Simulation summary

α-cristobalite SiO2(101) with a single-silanol density of 4.9 nm⁻², band of the skeletal bend at N bonded to two C and Mo (mixed with the Mo-N stretch of N bonded to two C and Mo; one mode per cell) at the reacting site after the step O-H* + Mo(NtBu)2(NMe2)2 → O-Mo(NtBu)2(NMe2)* + HNMe2, supercell cross-section 1.6 nm² by DFT-PBEsol (remark: such values missed their lab check in r2SCAN+rVV10; the product may have lower forms) => vibrational frequency in the harmonic approximation 321 cm^-1
HfO2 (Pca21), Si on Hf's site next to a vacancy of Hf, charge -4, C1 symmetry, local vibrational mode: the 2nd highest of 3, mainly a stretch of O-Si by PBEsol at r2SCAN's lattice (remark: its lab check passed, but had no case like this) => vibrational frequency in the harmonic approximation 842 cm^-1
cubic InP (No. 216), Mg_In-H_i, charge 0, C3v symmetry, local vibrational mode: the 3rd highest of 8, 2-fold degenerate by RPBE at r2SCAN's lattice (remark: the cell may be too small) => harmonic frequency calculated in the 64-atom host supercell with one k-point 359 cm^-1
amorphous Al2O3 surface carrying 7.2 × 10¹⁴ OH/cm², band of the O-H stretch of hydrogen-bonded OH bonded to two Al (the higher in wavenumber of 2 such; one mode per cell) at the reacting site after the step O-H* + HfCl4 → O-HfCl3* + HCl, supercell cross-section 1.1 nm² by DFT-PBEsol (remark: such values missed their lab check in r2SCAN+rVV10; one small patch, and a learned potential made the glass; other bonds also changed, which the equation doesn't show; the product may have lower forms) => vibrational frequency in the harmonic approximation 3231 cm^-1
periclase (MgO), B_Mg-Ti_Mg, charge +3, Cs symmetry, local vibrational mode: the 3rd highest of 4, mostly of atoms other than the defect's B by RPBE at r2SCAN's lattice (remark: its lab check passed, but had no case like this) => vibrational frequency in the harmonic approximation 844 cm^-1
β-Si3N4(0001) with 6.0 NH2 and 6.0 NH per nm², band of the Si-N stretch of NH2 bonded to Hf and Si (one mode per cell) at the reacting site after the step N-Hf(NH2)(NEtMe)2* + NH3 → N-Hf(NH2)2(NEtMe)* + HNEtMe (earlier: Hf(NEtMe)4 binds at N-H and loses NEtMe as HNEtMe, then NH3 replaces the grafted group's NEtMe with NH2, releasing HNEtMe), 1.5 nm² cell by DFT-PBEsol (remark: such values missed their lab check in r2SCAN+rVV10; the product may have lower forms) => vibrational frequency in the harmonic approximation 778 cm^-1
clean Ru(0001), band of the rock of CH2 bonded to O and Ru (mixed with the twist of CH2 bonded to O and Ru; one mode per cell) at the reacting site after the step OMe* → H2C=O* + H* (earlier: OMe is adsorbed alone), supercell cross-section 1.0 nm² by DFT-PBEsol (remark: such values missed their lab check in r2SCAN+rVV10; the product may have lower forms) => vibrational frequency in the harmonic approximation 600 cm^-1
zinc-blende GaP (F-43m), Mg on Ga's site next to Si on Ga's site, charge 0, Cs symmetry, local vibrational mode: the 3rd highest of 4 found about its light atoms by HSE06 at r2SCAN's lattice => harmonic frequency calculated in the 64-atom host supercell with one k-point 461 cm^-1